PET-OMat-S (machine-learned potential) predicts that Mn2Ru3Zn (space group P-3m1) has a bulk elastic modulus of 195 GPa.